First-principles data

Formula	Symmetry	Case	Theory	Remark	Result
orthorhombic rubidium graphite	Fddd	-0.75% uniaxial strain along [010]	DFT-r2SCAN	doubtful	electronic DOS in a window of about ±0.4 eV centered on the Fermi energy 0.175 states/eV per atom
monoclinic Ni<sub>7</sub>AuIn<sub>4</sub>	P2/m	-	DFT (LDA)	-	electronic DOS in a window of about ±0.4 eV centered on the Fermi energy 0.705 states/eV per atom
orthorhombic HfTi<sub>2</sub>TaO<sub>8</sub>	Pmmm	-	DFT-PBE	doubtful	electronic DOS in a window of about ±0.4 eV centered on the Fermi energy 0.313 states/eV per atom; spin polarization near the Fermi level 37.03 %
rhombohedral TiTaC<sub>2</sub>	R-3m	-	DFT-PBE	-	electronic DOS in a window of about ±0.4 eV centered on the Fermi energy 0.291 states/eV per atom
orthorhombic HfW<sub>2</sub>TiO<sub>8</sub>	Cmmm	+0.5% uniaxial strain along [001]	DFT-PBE	-	electronic DOS in a window of about ±0.4 eV centered on the Fermi energy 0.421 states/eV per atom; strain energy E<sub>s</sub> 0.304 meV per atom; applied uniaxial stress (σ > 0 for tension) 1.635 GPa
hexagonal Hf<sub>5</sub>Si<sub>3</sub>	P6<sub>3</sub>/mcm	-	DFT-PBE	doubtful: the average over energy may be far from the value at the Fermi level itself, and can even change the other way	electronic DOS in a window of about ±0.4 eV centered on the Fermi energy 0.477 states/eV per atom
tetragonal Mo<sub>8</sub>N<sub>5</sub>	P-4m2	on the lattice of Ti8N5	DFT-PBEsol	-	electronic DOS in a window of about ±0.4 eV centered on the Fermi energy 0.567 states/eV per atom
tetragonal Ba<sub>3</sub>HfPb<sub>2</sub>O<sub>9</sub>	P4/mmm	-	DFT-PBEsol	doubtful	electronic DOS in a window of about ±0.4 eV centered on the Fermi energy 0.050 states/eV per atom
trigonal RuNb<sub>4</sub>VN<sub>6</sub>	P3m1	-	DFT-PBEsol	-	electronic DOS in a window of about ±0.4 eV centered on the Fermi energy 0.537 states/eV per atom
sigma-phase Ta<sub>2</sub>Al	-	+1% uniaxial strain along [110]	DFT-PBE	-	electronic DOS in a window of about ±0.4 eV centered on the Fermi energy 0.625 states/eV per atom
orthorhombic NbWMo<sub>2</sub>Se<sub>8</sub>	Pmm2	+1.5% biaxial strain in the (010) plane	DFT (LDA)	doubtful	electronic DOS in a window of about ±0.4 eV centered on the Fermi energy 0.272 states/eV per atom
BaHfAu8Sb4	C2/m	-	DFT-PBEsol	-	electronic DOS in a window of about ±0.4 eV centered on the Fermi energy 0.425 states/eV per atom